First-principles data

| compound | symmetry | theory | remark | result | experiment |
|---|---|---|---|---|---|
| hexagonal YRh$_{3}$SiB | P$\bar{6}$m2, no. 187 | r²SCAN | - | average Bader volume of Y 14.7 Å^3; average Bader volume of Rh 17.8 Å^3; average Bader volume of Si 10.4 Å^3; average Bader volume of B 8.9 Å^3 | - |
| rhombohedral Mn$_{5}$O$_{8}$ | R$\bar{3}$m, no. 166 | r²SCAN+U | - | E$_{form}$ -1.88 eV atom⁻¹ | - |
| orthorhombic Ba$_{6}$Cu$_{2}$In | Immm, no. 71 | r²SCAN | - | number of electrons outside the atoms per formula unit 0.30 | - |
| Ba2GaAl3 | Pmm2 | r²SCAN | metallic, and in good metals electrons carry most of the heat | Pugh's ratio B/G 1.39; longitudinal speed of sound 4.44 km s⁻¹; transverse acoustic velocity 2.69 km s⁻¹; average elastic wave velocity v$_{m}$ 2.97 km s⁻¹; Debye temp. 283 K; minimum lattice thermal conductivity κ$_{min}$ 0.56 W m-1 K-1 | - |
| rhombohedral SrAg$_{2}$Al | R$\bar{3}$m, no. 166 | r²SCAN | - | ε$_{2}$ at 3 eV excluding the intraband (Drude) term 3.4; ε$_{2}$ at 5 eV excluding the intraband (Drude) term 3.1 | - |
| trigonal FePdIrO$_{6}$ | P$\bar{3}$1c, no. 163 | r²SCAN+U | - | μ_0M_s 0.37 T; P(E$_{F}$) 72 % | - |
| rhombohedral BaAgAuZn | R3m, no. 160 | r²SCAN | - | number of electrons in occupied 5p states per Ba atom 6.0; centroid of the occupied Ba 5p PDOS (E$_{F}$ = 0) -14.24 eV; number of electrons in occupied 4d states per Ag atom 9.9; centroid of the occupied Ag 4d PDOS (E$_{F}$ = 0) -5.19 eV; number of electrons in occupied 5d states per Au atom 9.8; centroid of the occupied Au 5d PDOS (E$_{F}$ = 0) -4.81 eV | - |
| rhombohedral Ag$_{2}$Cd$_{3}$P$_{10}$ | R3m, no. 160 | r²SCAN | - | mean atomic volume 20.8 Å^3/atom | - |
| BaVSi2O7 | Cmcm | r²SCAN+U | - | average QTAIM charge of Ba 1.66 e; average QTAIM charge of V 2.14 e; average QTAIM charge of Si 3.34 e; average QTAIM charge of O -1.50 e | - |
| tetragonal Be$_{2}$SnSiP$_{4}$ | I$\bar{4}$, no. 82 | r²SCAN | - | Sn-site V$_{zz}$ -0.78 ×10²¹ V/m²; asymmetry parameter η of the Sn EFG tensor 0.00; Si-site V$_{zz}$ 0.53 ×10²¹ V/m²; asymmetry parameter η of the Si EFG tensor 0.00; P-site V$_{zz}$ -7.24 ×10²¹ V/m²; asymmetry parameter η of the P EFG tensor 0.68 | - |
| orthorhombic Ag$_{4}$In$_{2}$Ga$_{5}$ | Immm, no. 71 | r²SCAN | elastically unstable | elastic modulus c$_{44}$ 16.0 GPa; elastic modulus c$_{55}$ 1.9 GPa; elastic modulus c$_{66}$ -8.8 GPa | - |
| tetragonal BaSr$_{2}$In$_{2}$ | P4/mbm, no. 127 | r²SCAN | - | average Bader volume of Ba 35.1 Å^3; average Bader volume of Sr 22.9 Å^3; average Bader volume of In 52.8 Å^3 | - |
| C7H7CuINO | P212121 | r²SCAN+rVV10 | - | N-site V$_{zz}$ -7.16 ×10²¹ V/m²; asymmetry parameter η of the N EFG tensor 0.34; absolute value of the nuclear quadrupole coupling constant of nitrogen 3.54 MHz; highest N NQR frequency 2.95 MHz; Cu-site V$_{zz}$ -5.38 ×10²¹ V/m²; asymmetry parameter η of the Cu EFG tensor 0.44 | - |
| orthorhombic RbHgPuSe$_{3}$ | Cmcm, no. 63 | r²SCAN+rVV10 | - | μ_0M_s 0.32 T | - |
| orthorhombic Fe$_{2}$Si | Pnma, no. 62 | r²SCAN | - | μ_0M_s 1.53 T; P(E$_{F}$) -42 % | - |
| monoclinic Mn$_{3}$Fe(PO$_{4}$)$_{4}$ | Cm, no. 8 | r²SCAN+U shifted to the HSE06 gap | - | refractive index at 589 nm for light polarized along c 1.87; refractive index along the b axis at 589 nm 1.97; refractive index n$_{a}$ at 589 nm 1.99 | - |
| trigonal La$_{6}$Co$_{2}$Rh | P$\bar{3}$1m, no. 162 | r²SCAN+rVV10 | - | average QTAIM charge of La 0.79 e; average QTAIM charge of Co -1.50 e; average QTAIM charge of Rh -1.71 e | - |
| monoclinic Na$_{2}$Mn$_{2}$VTe$_{6}$ | C2/m, no. 12 | r²SCAN+rVV10 | - | absolute value of the nuclear quadrupole coupling constant of manganese 1.54 MHz; highest Mn NQR frequency 0.458 MHz; V-site V$_{zz}$ -1.56 ×10²¹ V/m²; asymmetry parameter η of the V EFG tensor 0.22; absolute value of the nuclear quadrupole coupling constant of vanadium 1.96 MHz; highest V NQR frequency 0.419 MHz | - |
| orthorhombic LaMg$_{2}$Ga$_{6}$ | Immm, no. 71 | r²SCAN | - | d$_{NN}$(Ga–Ga) 2.52 Å; Mg–Ga nearest-neighbor distance 2.68 Å; La–Ga nearest-neighbor distance 3.16 Å | - |
| orthorhombic Tb$_{2}$Ru$_{3}$Ge$_{5}$ | Ibam, no. 72 | r²SCAN | - | ρλ along the worst axis 212 ×10⁻¹⁶ Ω m² | - |
| orthorhombic Ca$_{3}$Al$_{2}$Ge$_{3}$ | Cmcm, no. 63 | r²SCAN | - | color coordinate L* 76; CIE a* -2; CIE 1976 b* coordinate -5; C* (CIELAB color) 5 | - |
| tetragonal Sc$_{4}$PdGa$_{3}$ | P4/mmm, no. 123 | r²SCAN | - | number of electrons in occupied 4p states per Ga atom 2.4; centroid of the occupied Ga 4p PDOS (E$_{F}$ = 0) -2.70 eV | - |
| beta-Ag$_{2}$CO$_{3}$ | - | r²SCAN | - | hole effective mass m$_{h}$* in the (001) plane 1.2 m_e; hole effective mass along [001] 3.1 m_e | - |
| NaTlCo2Cl6 | C2/c | r²SCAN+U+rVV10 | - | number of electrons in occupied 6s states per Tl atom 1.9; DOS-weighted average of E − E$_{VBM}$ over occupied Tl 6s states -2.99 eV; number of electrons in occupied 6p states per Tl atom 0.7; number of electrons in occupied 3d states per Co atom 7.2; DOS-weighted average of E − E$_{VBM}$ over occupied Co 3d states -3.07 eV; number of electrons in occupied 3p states per Cl atom 5.6 | - |
| orthorhombic MgHfPt | Pnma, no. 62 | r²SCAN | - | unscreened Drude plasma energy 3.34 eV; lowest principal unscreened plasma frequency 3.05 eV; lowest plasmon excitation energy 14.28 eV; opaque-surface solar absorptance α$_{sol}$ 46 %; T$_{vis}$ of a 10 nm film 37 %; width of the hyperbolic region 0.00 eV | - |
| orthorhombic Hf$_{2}$ZrIrCu$_{2}$Al$_{3}$ | Amm2, no. 38 | r²SCAN | - | ε′(633 nm) 2.8; dielectric loss factor ε″ at 633 nm wavelength 21 | - |
| cubic Laves phase HoAl$_{2}$ | - | r²SCAN | - | modulus of rigidity 68.9 GPa; Young's modulus E 164 GPa; transverse contraction ratio 0.19; crystallographic density D$_{x}$ 6.12 g/cm³; modulus of hydrostatic compression 88.5 GPa; universal anisotropy index (5G_V/G$_{R}$ + K$_{V}$/K$_{R}$ − 6) 0.06 | density = 6.095 g/cm³ (X-ray density) |
| hexagonal RbAlSiO$_{4}$ | P6$_{3}$, no. 173 | r²SCAN | - | absolute value of the nuclear quadrupole coupling constant of aluminum 1.38 MHz; highest Al NQR frequency 0.414 MHz; Si-site V$_{zz}$ 0.35 ×10²¹ V/m²; asymmetry parameter η of the Si EFG tensor 0.00 | - |
| monoclinic Ca$_{2}$Zn$_{3}$Ga | Cm, no. 8 | r²SCAN | - | number of electrons in occupied 3d states per Zn atom 10; centroid of the occupied Zn 3d PDOS (E$_{F}$ = 0) -7.32 eV; number of electrons in occupied 4s states per Ga atom 1.6; centroid of the occupied Ga 4s PDOS (E$_{F}$ = 0) -6.17 eV; number of electrons in occupied 4p states per Ga atom 3.6; centroid of the occupied Ga 4p PDOS (E$_{F}$ = 0) -1.98 eV | - |
| orthorhombic RbLiY$_{2}$O$_{4}$ | Cmcm, no. 63 | r²SCAN shifted to the HSE06 gap | - | long-wavelength refractive index 1.83; high-frequency dielectric constant ε$_{∞}$ 3.36; index of refraction at 589 nm 1.86; optical birefringence (λ → ∞) 0.028; birefringence value (Δn) at λ = 589 nm 0.031; Abbe's number 44 | - |
| rhombohedral Rb$_{3}$Tb$_{3}$ZrS$_{8}$ | R$\bar{3}$m, no. 166 | r²SCAN+rVV10 shifted to the HSE06 gap | - | ordinary refractive index at 589 nm 2.41; refractive index at 589 nm for light polarized along c 2.21 | - |
| orthorhombic Sb$_{2}$OSe$_{2}$ | Cmc2$_{1}$, no. 36 | r²SCAN | - | number of electrons in occupied 5s states per Sb atom 1.8; DOS-weighted average of E − E$_{VBM}$ over occupied Sb 5s states -8.14 eV; number of electrons in occupied 5p states per Sb atom 1.9; DOS-weighted average of E − E$_{VBM}$ over occupied Sb 5p states -4.03 eV; number of electrons in occupied 2p states per O atom 4.9; DOS-weighted average of E − E$_{VBM}$ over occupied O 2p states -4.37 eV | - |